Crystal  Case  Theory  Remark  Molecular adsorption energy (negative if bound) [eV]
amorphous SiO2 with 4.1 OH per nm²  tris(acetylacetonato)ruthenium adsorbed on a full inhibitor layer of (dimethylamino)trimethylsilane (bound by SiMe3(NMe2) + H* → SiC3H9* + C2H7N; 2.8 per nm²), less one molecule per cell,, 1.45 nm² cell  rev-vdW-DF2//r2SCAN+rVV10  not checked against measurements; crowded by its periodic images; one patch of a glass that a learned potential made; the slab has a lower form  -0.78
clean tungsten (110) surface  tetrakis(ethylmethylamido)hafnium adsorbed on a full inhibitor layer of pyridine (bound by pyridine → C5H4N* + ½ H2; 4.7 per nm²), less one molecule per cell,, 1.48 nm² of surface per supercell  optB88-vdW//r2SCAN+rVV10  not checked against measurements  -1.15
bare Mo(110)  dichlorobis(cyclopentadienyl)hafnium adsorbed, 1.12 nm² cell  RPBE//r2SCAN+rVV10  not checked against measurements  0.17
bare Ru(0001)  (cyclopentadienyl)tris(dimethylamido)hafnium adsorbed on a full inhibitor layer of acetic acid (bound by AcOH → C2H3O2* + ½ H2; 7.6 per nm²), less one molecule per cell,, 1.57 nm² cell  r2SCAN+rVV10  not checked against measurements  -0.66
bare Cu(111)  dichlorobis(cyclopentadienyl)hafnium adsorbed on a full inhibitor layer of acetylacetone (enol) (bound by Hacac → C5H7O2* + ½ H2; 2.7 per nm²), 1.48 nm² cell  r2SCAN+rVV10  not checked against measurements; the inhibitors move aside, over an unknown barrier  -0.84
NH2/NH-terminated amorphous Si3N4 (4.3 NH2/nm², 4.3 NH/nm²)  1,3-diisopropylimidazol-2-ylidene adsorbed, 2.33 nm² of surface per supercell  optB88-vdW//r2SCAN+rVV10  not checked against measurements; one patch of a glass that a learned potential made; the slab has a lower form  -1.28
amorphous MoO3 with 4.1 OH per nm² (a model of molybdenum's native oxide)  ethanol adsorbed, 1.46 nm² cell  r2SCAN+rVV10  not checked against measurements; one patch of a glass that a learned potential made  -1.16
hydroxylated monoclinic ZrO2(-111), with 4.5 bridging OH per nm²  tetrakis(dimethylamido)zirconium adsorbed, 1.33 nm² cell  HSE06-D3(BJ)//r2SCAN+rVV10  not checked against measurements; includes a rearrangement of the surface  -3.25
bare TiN(100)  thiophene adsorbed, 1.16 nm² cell  RPBE//r2SCAN+rVV10  not checked against measurements  0.38
disordered RuO2 layer on Ru(0001), with 3.8 OH per nm² (a model of ruthenium's native oxide)  butylphosphonic acid adsorbed, 1.57 nm² cell  optB88-vdW//r2SCAN+rVV10  not checked against measurements; a lower, reacted state exists; its electronic state is in doubt; one patch of a glass that a learned potential made  -2.08
a-Al2O3 slab with 7.2 surface OH per nm²  (benzene)(1,3-cyclohexadiene)ruthenium adsorbed, 1.11 nm² of surface per supercell  optB88-vdW//r2SCAN+rVV10  not checked against measurements; includes a surface proton's move; one patch of a glass that a learned potential made; the slab has a lower form  -1.11
amorphous TiO2 with 4.1 OH per nm²  tetrakis(dimethylamido)hafnium adsorbed on a full inhibitor layer of acetic acid (bound by AcOH + OH* → C2H3O2* + H2O; 4.1 per nm²), less one molecule per cell,, 1.46 nm² cell  rev-vdW-DF2//r2SCAN+rVV10  not checked against measurements; one patch of a glass that a learned potential made  -0.83
a-HfO2 slab with 6.7 surface OH per nm²  PH3 adsorbed, 1.19 nm² of surface per supercell  ωB97M-V//r2SCAN+rVV10  not checked against measurements; one patch of a glass that a learned potential made  -0.61
a-InGaZnO4 slab with 6.9 surface OH per nm²  aniline adsorbed, 1.16 nm² of surface per supercell  optB88-vdW//r2SCAN+rVV10  not checked against measurements; one patch of a glass that a learned potential made; the slab has a lower form  -1.17
Si(100) (2×1) reconstructed surface with every dimer atom capped by one Cl  HfCl4 adsorbed, 1.18 nm² of surface per supercell  optB88-vdW//r2SCAN+rVV10  not checked against measurements  -0.44
bare Co(0001)  MoCl5 adsorbed on a full inhibitor layer of bis(dimethylamino)dimethylsilane (bound by SiMe2(NMe2)2 → SiC6H17N2* + ½ H2; 0.7 per nm²), 1.47 nm² cell  rev-vdW-DF2//r2SCAN+rVV10  not checked against measurements; its electronic state is in doubt; the inhibitors move aside, over an unknown barrier  -4.12